r²SCAN+SOC + Boltzmann transport with a constant mean free path gives La2Ni2In [Pbam] (r2SCAN structure, axes c < a < b) (remark: the same calculation in r2SCAN missed its lab check; so anisotropic that a polycrystal's value can lie far from the mean) an ordinary low-field Hall coefficient R_H for B ∥ a at 295 K (negative for electrons) of 1.43 ×10⁻¹⁰ m³/C, an ordinary low-field Hall coefficient R_H for B ∥ b at 295 K (negative for electrons) of -1.50 ×10⁻¹⁰ m³/C, an ordinary part of the weak-field Hall coefficient at 295 K for H//c (R_H < 0 if electron-like) of -11.1 ×10⁻¹⁰ m³/C and a directionally averaged low-field Hall coefficient R_0 at T = 295 K of -3.72 ×10⁻¹⁰ m³/C.
r²SCAN + T-matrix and Boltzmann transport predicts that a Zn interstitial (Zn_{i}) in wurtzite AlN (q = +2, w/o free-carrier scattering, directional avg.) (remark: this method missed its lab check on dopants that give free carriers; the defect's scattering is probably a little low) has a lattice thermal conductivity (LTC) with 1 × 10^17 defects/cm^3 at room temperature of 343 W/mK, a lattice component of the thermal conductivity at room temperature with 1 × 10¹⁸ defects per cm³ of 330 W/mK, a κ_ph (T = 300 K, n_def = 1 × 10¹⁹ cm⁻³) of 262 W/mK, a 300 K lattice thermal conductivity at a defect density of 1E20 cm-3 of 121 W/mK and a lattice thermal conductivity κ_L (300 K, 1e21 defects/cm³) of 38.3 W/mK.
HSE gives a Si dangling bond (backed by three Si, a centre of the Pb family) near the interface of Si(001)/Si2N2O interface (0.8 Å into the Si from interface 1, total charge -1, reaction: Si-H + H in a bond of the channel → bare Si + H2) (remark: one path at one site in one model; the bonds that change differ from those named; this method missed its lab check) an energy of the initial state relative to the neutral dangling bond alone, H2 in the gas and an electron at the conduction edge of Si of 0.12 eV, an energy of the transition state relative to the neutral dangling bond alone, H2 in the gas and an electron at the conduction edge of Si of 1.20 eV and an energy of the final state relative to the neutral dangling bond alone, H2 in the gas and an electron at the conduction edge of Si of 0.88 eV.
RPBE//r²SCAN+rVV10 gives the reaction Zn* + 2 F* + en(g) → Zn vacancy + ZnF2(en)(g) (en = ethylenediamine) at a top Zn atom (originally bonded to 4 F and 1 O) on fluorine-passivated wurtzite ZnO(10-10) with 11.9 fluorine atoms per nm² (1.34 nm^2 surface supercell) (remark: not checked against measurements; the surface is metastable, as it has a lower form) an overall reaction energy per atom removed of 0.34 eV.
scalar-relativistic PBE0 gives an isolated neutral Cu–Se atom pair (lowest-energy state found, with respect to the isolated atoms) (remark: not checked against measurements) a pair interaction energy at an interatomic distance of 0.6 Å of 863.6 eV, a pair interaction energy at an interatomic distance of 0.7 Å of 502.6 eV, a pair interaction energy at an interatomic distance of 0.8 Å of 290.9 eV, a pair interaction energy at an interatomic distance of 0.9 Å of 166.6 eV, a pair interaction energy at an interatomic distance of 1 Å of 98.27 eV and a pair interaction energy at an interatomic distance of 1.1 Å of 59.57 eV.
r²SCAN predicts that polar orthorhombic (Pca21) Hf0.5Zr0.5O2 with Ce on 6.25% of the cation sites ((001) layer strained biaxially by 0%, random alloy modelled by a single Hf15Zr15Ce2O64 SQS, no domain walls, long axis as 1 and polarization direction as 3, fluorite taken as the nonpolar reference) (remark: not checked against measurements) has an out-of-plane d33,f of a substrate-clamped film of -3.75 pm/V.
rev-vdW-DF2 predicts that P/Pt(111) adlayer system with atomic P (cell cross-section 1.29 nm^2) (remark: the surface itself rearranges) has an electron work function at a surface coverage of 9.3 nm⁻² of 5.11 eV, a q_Bader per adsorbate (average, 9.3 nm⁻²) of 0.32 e, an electron work function at a surface coverage of 11.7 nm⁻² of 4.95 eV and a q_Bader per adsorbate (average, 11.7 nm⁻²) of 0.24 e.
PBE0-D3(BJ)//ωB97X-D3(BJ) predicts that gaseous CHFI2 (name: fluorodiiodomethane) has an IE_v of 9.25 eV.
PBEsol on rescaled r²SCAN geometries gives a C interstitial (C_{i}) in Ni2Al3 [P-3m1] (p(CH4) = p(H2) = 1 bar, assuming no compound formation) (remark: not checked against measurements) a log10 of the equilibrium concentration of dissolved C in atoms per host atom at 100 °C of -45.8, a log10 of the equilibrium concentration of dissolved C in atoms per host atom at 400 °C of -23.0 and a log10 of the equilibrium concentration of dissolved C in atoms per host atom at 800 °C of -12.2.
transition-state theory on ωB97M-V//r²SCAN+rVV10 gives the reaction O-H* + Mo(NtBu)2(NMe2)2 → O-Mo(NtBu)2(NMe2)* + HNMe2 (Mo(NtBu)2(NMe2)2 = bis(tert-butylimido)bis(dimethylamido)molybdenum) at a full inhibitor layer of acetic acid (bound by AcOH + OH* → C2H3O2* + H2O; 3.4 per nm²), less one molecule per cell, on amorphous SiO2 with 4.1 OH per nm² (1.45 nm² cell, gas at 10 Pa) (remark: not checked against measurements; an unconfirmed saddle; one patch of a glass that a learned potential made; the separated products may be too high; the slab has a lower form; with estimated vibrations) a base-10 logarithm of the per-site net rate in s⁻¹ at 150 °C, assuming no competing reactions of 4.1, a base-10 logarithm of the per-site net rate in s⁻¹ at 250 °C, assuming no competing reactions of 3.8 and a base-10 logarithm of the per-site net rate in s⁻¹ at 350 °C, assuming no competing reactions of 2.9.
r²SCAN predicts that a Ga atom (bonded to 5 O; 2.04 Å from the defect) at an O vacancy holding one H (charge +1; as H on metal; the missing O was bonded to 2 In and 1 Ga; nearest metals In at 2.0 Å, Ga at 2.0 Å, In at 2.1 Å, Ga at 3.0 Å and In at 3.5 Å) in reduced-density amorphous InGaZnO4 (ρ = 5.24 g cm⁻³) (remark: such values missed their lab check; a learned potential made the glass; the sign means little, as η is near 1) has a C_Q(⁷¹Ga) of 10.7 MHz and an EFG asymmetry parameter η of 0.98.
ωB97M-V//ωB97X-D3(BJ) predicts that the gas-phase dissociative ionization e⁻ + Ge(OMe)3 → Ge(OMe)2⁺ (rearranged) + OCH3 + 2 e⁻ (remark: not checked against measurements) has an E_th (thermochemical, 0 K) of 10.26 eV.